First-principles data

## PdNi (P-6m2), +1.5% biaxial strain in the (10-10) plane, other dimensions held
SCAN results
net moment: 0.6 μB per atom

## GaCu₂AlO₄ (#164)
DFT (PBEsol) results
lowest optical phonon at the zone centre (negative if imaginary): 60.93 cm⁻¹
mean electronic relative permittivity: 5.787
long-wavelength refractive index (mean over directions): 2.406
birefringence (extraordinary less ordinary index): -0.320

## AlGa₂N₂Sb (#156)
DFT-LDA results
energy of formation: -0.6 eV per atom

## ordered Sn₀.₂Si₀.₈C (#160)
DFT (PBE) results
calculated band gap: 0.8 eV

## RhMnGe (#46)
DFT (PBE) results
energy of formation: -0.4 eV per atom

## SbAlP2 (P-4m2)
SevenNet-l3i5 (machine-learned potential) results
volume: 25 Å³ per atom

## ZnEr (#221), lattice fixed to that of LaZn
DFT (PBEsol) results
remark: without LO-TO splitting
top optical phonon: 106 cm⁻¹

## MgTm2Ni2 (P4/mbm)
DFT (PBE) results
volume: 19 Å³ per atom